DFT results

monoclinic ZrO2 (P21/c), Mn on Zr's site, net spin 1 μB at charge +2 and 2 μB at charge +1 / r2SCAN meta-GGA (remark: the spin is unsure; may be a broken-symmetry spin state; one charge would lose its carrier to a band; such values missed their lab check) / effective phonon frequency ħΩ for charge state +2 in the +2/+1 configuration coordinate diagram: 29 meV / reorganization energy in charge state +1, from the optimized geometry of charge state +2: 0.68 eV / Huang-Rhys parameter for charge state +1, from the relaxed geometry of charge state +2: 15 / effective phonon frequency ħΩ for charge state +1 in the +2/+1 configuration coordinate diagram: 34 meV / 0 K emission peak width (FWHM) for capture of a CBM electron by the +2 charge state: 0.44 eV
α-gallium(III) nitride, vacancy on the N sublattice adjacent to substitutional As on the N site, total magnetization (μB): 1 for q = +2, 0 for q = +1 / r2SCAN meta-GGA (remark: one charge is never the lowest (negative U); one charge would lose its carrier to a band; such values missed their lab check) / effective phonon frequency ħΩ for charge state +2 in the +2/+1 configuration coordinate diagram: 19 meV / reorganization energy in charge state +1, from the optimized geometry of charge state +2: 0.68 eV / Huang-Rhys parameter for charge state +1, from the relaxed geometry of charge state +2: 24 / effective phonon frequency ħΩ for charge state +1 in the +2/+1 configuration coordinate diagram: 24 meV / 0 K emission peak width (FWHM) for capture of a CBM electron by the +2 charge state: 0.38 eV
baddeleyite-type hafnium dioxide, substitutional Ta on the Hf site adjacent to substitutional Ba on the Hf site, total magnetization (μB): 1 for q = +2, 0 for q = +1 / DD-r2SCAN (remark: such values missed their lab check) / effective phonon frequency ħΩ for charge state +2 in the +2/+1 configuration coordinate diagram: 25 meV / reorganization energy in charge state +1, from the optimized geometry of charge state +2: 1.55 eV / Huang-Rhys parameter for charge state +1, from the relaxed geometry of charge state +2: 47 / effective phonon frequency ħΩ for charge state +1 in the +2/+1 configuration coordinate diagram: 29 meV / 0 K emission peak width (FWHM) for capture of a CBM electron by the +2 charge state: 0.58 eV
bixbyite indium sesquioxide, N at an interstitial site, total magnetization (μB): 1 for q = +2, 2 for q = +1 / DD-r2SCAN (remark: one vibration describes it poorly; such values missed their lab check) / effective phonon frequency ħΩ for charge state +2 in the +2/+1 configuration coordinate diagram: 75 meV / effective phonon frequency ħΩ for charge state +1 in the +2/+1 configuration coordinate diagram: 55 meV
zincblende SiGe, vacancy on the Ge sublattice adjacent to substitutional P on the Ge site, atomically ordered alloy, net magnetization 1 μB/cell (q = 0), 0 μB/cell (q = -1) / r2SCAN meta-GGA (remark: the same atoms are lower as another defect; it has rearranged away from the named sites; a lower electronic state was found; one vibration describes it poorly; such values missed their lab check) / effective phonon frequency ħΩ for charge state 0 in the 0/-1 configuration coordinate diagram: 11 meV / Huang-Rhys parameter for charge state -1, from the relaxed geometry of charge state 0: 12 / effective phonon frequency ħΩ for charge state -1 in the 0/-1 configuration coordinate diagram: 11 meV / 0 K emission peak width (FWHM) for capture of a CBM electron by the 0 charge state: 0.03 eV
zincblende gallium(III) phosphide (F4̄3m, No. 216), substitutional Li on the Ga site, total magnetization (μB): 1 for q = -1, 0 for q = -2 / HISS (remark: such values missed their lab check) / effective phonon frequency ħΩ for charge state -1 in the -1/-2 configuration coordinate diagram: 20 meV / reorganization energy in charge state -2, from the optimized geometry of charge state -1: 0.39 eV / Huang-Rhys parameter for charge state -2, from the relaxed geometry of charge state -1: 15 / effective phonon frequency ħΩ for charge state -2 in the -1/-2 configuration coordinate diagram: 25 meV / 0 K emission peak width (FWHM) for capture of a CBM electron by the -1 charge state: 0.23 eV
wurtzite zinc(II) oxide (P6₃mc, No. 186), H at an interstitial site adjacent to substitutional N on the O site, M_tot = 1 μ_B at q = +1, M_tot = 0 μ_B at q = 0, metastable state at q = 0 / HSE06 hybrid DFT (remark: one vibration describes it poorly; such values missed their lab check) / effective phonon frequency ħΩ for charge state +1 in the +1/0 configuration coordinate diagram: 35 meV / Huang-Rhys parameter for charge state 0, from the relaxed geometry of charge state +1: 23 / effective phonon frequency ħΩ for charge state 0 in the +1/0 configuration coordinate diagram: 40 meV / 0 K emission peak width (FWHM) for capture of a CBM electron by the +1 charge state: 0.36 eV
α-Al2O3 (R-3c), C on Al's site, net spin 1 μB at charge +2 and 0 μB at charge +1 / r2SCAN meta-GGA (remark: such values missed their lab check) / effective phonon frequency ħΩ for charge state +2 in the +2/+1 configuration coordinate diagram: 46 meV / reorganization energy in charge state +1, from the optimized geometry of charge state +2: 1.05 eV / Huang-Rhys parameter for charge state +1, from the relaxed geometry of charge state +2: 14 / effective phonon frequency ħΩ for charge state +1 in the +2/+1 configuration coordinate diagram: 62 meV / 0 K emission peak width (FWHM) for capture of a CBM electron by the +2 charge state: 0.73 eV
hexagonal lanthanum(III) oxide, substitutional Fe on the La site, total magnetization (μB): 7 for q = +2, 6 for q = +1 / HSE06 hybrid DFT (remark: one vibration describes it poorly; such values missed their lab check) / effective phonon frequency ħΩ for charge state +2 in the +2/+1 configuration coordinate diagram: 16 meV / Huang-Rhys parameter for charge state +1, from the relaxed geometry of charge state +2: 55 / effective phonon frequency ħΩ for charge state +1 in the +2/+1 configuration coordinate diagram: 19 meV
anatase TiO2 (I41/amd), Sc on Ti's site, net spin 0 μB at charge +1 and 1 μB at charge 0 / DD-r2SCAN (remark: the same atoms are lower as another defect; the spin is unsure; may be a broken-symmetry spin state; such values missed their lab check) / effective phonon frequency ħΩ for charge state +1 in the +1/0 configuration coordinate diagram: 39 meV / reorganization energy in charge state 0, from the optimized geometry of charge state +1: 1.48 eV / Huang-Rhys parameter for charge state 0, from the relaxed geometry of charge state +1: 31 / effective phonon frequency ħΩ for charge state 0 in the +1/0 configuration coordinate diagram: 43 meV / 0 K emission peak width (FWHM) for capture of a CBM electron by the +1 charge state: 0.63 eV
alpha-quartz SiO2 (P3221), Zr on Si's site next to a vacancy of Si, net spin 1 μB at charge +1 and 0 μB at charge 0 / HSE06 hybrid DFT (remark: such values missed their lab check) / effective phonon frequency ħΩ for charge state +1 in the +1/0 configuration coordinate diagram: 21 meV / reorganization energy in charge state 0, from the optimized geometry of charge state +1: 1.96 eV / Huang-Rhys parameter for charge state 0, from the relaxed geometry of charge state +1: 54 / effective phonon frequency ħΩ for charge state 0 in the +1/0 configuration coordinate diagram: 32 meV / 0 K emission peak width (FWHM) for capture of a CBM electron by the +1 charge state: 0.65 eV
3C-carborundum, substitutional B on the Si site, total magnetization (μB): 1 for q = 0, 0 for q = -1 / HSE06 hybrid DFT (remark: such values missed their lab check) / effective phonon frequency ħΩ for charge state 0 in the 0/-1 configuration coordinate diagram: 43 meV / reorganization energy in charge state -1, from the optimized geometry of charge state 0: 1.19 eV / Huang-Rhys parameter for charge state -1, from the relaxed geometry of charge state 0: 15 / effective phonon frequency ħΩ for charge state -1 in the 0/-1 configuration coordinate diagram: 77 meV